1. Co9S8 in Fm-3m, Ni substituting for Co (6-fold site), 1 in 18: DFT (PBEsol) ΔE_sub 0.47 eV
2. InAlNSb in R3m, S substituting for Sb, 1 in 7: DFT (PBEsol) ΔE_sub -2.04 eV
3. HfSnS4 in Imma, Br substituting for S (next to 2 Hf and 1 Sn), 1 in 16: DFT (PBE) ΔE_sub -0.65 eV
4. 2H-MoSSe in P63mc, P substituting for S, under +1.5% of biaxial strain in the (0001) plane, 1 in 8: PET-OMat-S+D3(BJ) (machine-learned potential) ΔE_sub 1.48 eV